Within PBE+D3(BJ), a 2D sheet of CdCl2 (untwisted bilayer, Cl over a subsurface Cl site of the other layer) is found to have a binding energy of the two layers of 0.181 J/m².